| compound | space group | system | theory | result |
|---|---|---|---|---|
| Pd3Ga2Sn4 | P-3m1, #164 | (0001)-oriented surface, slab: large | RPBE | adsorption energy of C by RPBE 4.69 eV; adsorption energy of CH3 by RPBE 0.99 eV; adsorption energy of C less that of CH3 by RPBE 3.70 eV |
| Os4GeSi3 | P2_1, #4 | (100)-oriented surface | RPBE | adsorption energy of C by RPBE 2.62 eV |